Computed values

Compound & Case & Functional & Remark & Result \\
\hline
substrate-free HfO$_2$ film 4 cation layers thick, cut parallel to the (001) plane of the tetragonal P42/nmc crystal & indexed on a 3.6 × 3.6 × 5.2 Å cell, with 2 × (O replaced by 2 F) on each face per 25 Å² cell & HSE06 on r²SCAN+rVV10 geometries & not checked against measurements; the film left that phase as it relaxed, and what it became depends on the search; the k-mesh can miss a band edge & ionisation energy (mean of both faces) 9.46 eV; electron affinity (mean of both faces) 2.98 eV; calculated band gap (counting any surface states) 6.48 eV \\
unsupported (010) nanosheet comprising 7 cationic layers of orthorhombic Pca21-ZrO$_2$ & polar axis c, bare & r²SCAN+rVV10 & the same calculation in HSE06 missed its lab check; the k-mesh can miss a band edge & ionisation energy (from the bulk band edge, face with the higher vacuum level) 7.69 eV; ionisation energy (from the bulk band edge, face with the lower vacuum level) 7.57 eV \\
a free-standing (001) film of 6 cation layers cut from monoclinic (P21/c) Hf0.5Zr0.5O2 & Hf and Zr in alternate planes, with 2 × (O added as a peroxide) on each face per 27 Å² cell & HSE06 on r²SCAN+rVV10 geometries & this method missed its lab check; the k-mesh can miss a band edge & ionisation energy (from the bulk band edge, face with the higher vacuum level) 9.66 eV; ionisation energy (from the bulk band edge, face with the lower vacuum level) 9.63 eV \\
unsupported (110) thin film of fluorite-structured CeO$_2$ (Fm-3m) with 8 cation layers & with 1 × (O replaced by 2 Cl) on each face per 42 Å² cell & one-shot HSE06 on r²SCAN+rVV10 orbitals and geometries & not checked against measurements; the k-mesh can miss a band edge & ionisation energy (mean of both faces) 8.74 eV \\